formula  system  theory  remark  result
wurtzite ZnO alloyed with Cd at 25% of the cation sites  (0001) monodomain film, in-plane biaxial strain +2%, a single quasi-random Zn<sub>36</sub>Cd<sub>12</sub>O<sub>48</sub> configuration  r²SCAN+rVV10  not checked against measurements  elastic constant C11 184 GPa; elastic constant C12 120 GPa; elastic constant C13 106 GPa; elastic constant C33 147 GPa; elastic constant C44 35 GPa
polar orthorhombic (Pca21) Hf0.5Zr0.5O2 with Si on 6.25% of the cation sites and uncompensated vacancies on 1.56% of the O sites  stress-free, one quasi-random Hf15Zr15Si2O63 cell, single domain, axis 1 the long one and 3 along the polarization as counted from fluorite  r²SCAN  not checked against measurements; the polar phase is strongly distorted  elastic constant C11 275 GPa; elastic constant C22 377 GPa; elastic constant C33 380 GPa; elastic constant C23 129 GPa; elastic constant C13 79 GPa; elastic constant C12 112 GPa
polar orthorhombic (Pca21) Hf<sub>0.5</sub>Zr<sub>0.5</sub>O<sub>2</sub> with Yb on 18.8% of the cation sites and compensating vacancies on 4.69% of the O sites  no applied stress, random alloy modelled by one Hf<sub>13</sub>Zr<sub>13</sub>Yb<sub>6</sub>O<sub>61</sub> SQS, single-domain, axis convention: 1 the longest axis, 3 parallel to P on the fluorite-referenced branch  LDA  not checked against measurements; the polar phase is strongly distorted  elastic constant C11 353 GPa; elastic constant C22 400 GPa; elastic constant C33 399 GPa; elastic constant C23 145 GPa; elastic constant C13 132 GPa; elastic constant C12 149 GPa
wurtzite AlN alloyed with Sc at 16.7% of the cation sites  (0001) monodomain film, in-plane biaxial strain +2%, a single quasi-random Al<sub>40</sub>Sc<sub>8</sub>N<sub>48</sub> configuration  r²SCAN+rVV10  not checked against measurements  elastic constant C11 327 GPa; elastic constant C12 127 GPa; elastic constant C13 121 GPa; elastic constant C33 232 GPa; elastic constant C44 122 GPa